Calculated properties

PdCuHf2 [No. 225] by DFT (PBEsol) → D_calc 12.78 g/cm3, average nearest-neighbor distance ⟨dNN⟩ 2.812 Å, cell length a 6.493 Å, average of the 8 shortest interatomic distances from the Cu site 2.812 Å
Ca2K2AsP [No. 115] by r2SCAN+D3(BJ) → heat of formation -0.8 eV/atom
BiAl6Ba2Sb [No. 38] by HISS → calculated band gap 0.0 eV
CMo2 [P-3m1], +0.75% biaxial strain in the (10-10) plane by HSE06 hybrid DFT → calculated band gap 0.0 eV [lab value: unstrained CMo2 (hexagonal, L'3 type, P63/mmc): band gap = 0 eV (a metal, no gap)]
Pt4GeSi [No. 123] by MACE-MPA-0 (machine-learned potential) → heat of formation -0.6 eV/atom
cinnabar (HgS) [P3221], -4.5% biaxial strain in the (10-10) plane, other dimensions held by r2SCAN+D3(BJ) → average nearest-neighbor distance ⟨dNN⟩ 2.399 Å, shortest Hg–X distance (X in the first shell) 2.398 Å
AlCdMgCa3 [No. 139] by PET-MAD-S 1.6 (machine-learned potential) → transverse acoustic velocity vT in polycrystalline form 2.575 km/s, Debye temperature derived from elastic moduli 280.1 K
SnGeSeTe [No. 99] by MACE-MPA-0 (machine-learned potential) → heat of formation -0.3 eV/atom
In2GeTe [No. 122], +1.6% biaxial strain in (001), no Poisson relaxation by vdW-DF-cx → strain energy Es 4.099 meV atom⁻¹, mean in-plane stress σ∥ (positive = tensile) 1.199 GPa
anatase-type zirconium(IV) oxide, biaxial ε∥ = +1.2%, (110) plane by DFT (PBEsol) → minimum optical phonon frequency ω_min at the Γ point (imaginary modes negative) 112.5 cm-1, lattice thermal conductivity at 300 K, averaged over x, y and z 12.98 W m-1 K-1, lattice thermal conductivity perpendicular to the c axis at 300 K 15.50 W m-1 K-1, c-axis lattice thermal conductivity at 300 K 7.951 W m-1 K-1, directionally averaged lattice thermal conductivity at 300 K without isotope scattering 13.11 W m-1 K-1 [lab value: unstrained ZrO2 (phase not stated): thermal conductivity = 2 W/(m K) (typical value), thermal conductivity = 0.0195 W/(cm K), or 1.95 W/(m K) (ceramic, 298 K), thermal conductivity = 2 W/(m K) (273 to 1473 K)]
Mg5SSeTe3 [R3m], -1.6% uniaxial strain along [0001] by r2SCAN meta-GGA → minimum optical phonon frequency ω_min at the Γ point (imaginary modes negative) 29.41 cm-1, ⟨ε∞⟩ 4.672, static refractive index n(0) averaged over directions 2.162, ne − no -0.013
discandium trisulfide (Sc2S3) [No. 12], -2.25% uniaxial strain parallel to [010] by HSE06 hybrid DFT → calculated band gap 2.0 eV [lab value: unstrained Sc2S3 (Fddd): band gap = 2.78 eV]